[DFT-HSE06] AsF6Li2Na [R3, No. 146]: calculated VBM–CBM gap = 6.83 eV
[DFT-r2SCAN] HfMgO6Y2 [R3, No. 146]: incompressibility = 138 GPa